{"formula": "HfO2 with an amorphous structure", "case": "reaction Hf-O + H2O → Hf-OH + H-O of one molecule with one Hf-O bond, one representative bond of length 2.21 Å between the attacked Hf (bound to 6 O) and the departing O (bound to 4 Hf, at 92°, 97° and 121° to the bond)", "xc": "r2SCAN on r2SCAN+rVV10 geometries", "remark": "not checked against measurements; a learned potential made the glass; other bonds change too; the search is unsure in glasses with a metal", "energy of the molecule beside the bond before it reacts (relative to the free gas and the empty glass) [eV]": 1.18}